[DFT-r2SCAN] NbMoGaC (P-3m1): lightness (L*) = 74, a* value = 1, b* = -3, metric chroma C*ab = 3
[DFT-r2SCAN] ZrCaAs (P4/nmm, tetragonal): real permittivity ε′ at 633 nm = 2.6, imaginary relative permittivity (2nk) at 633 nm = 12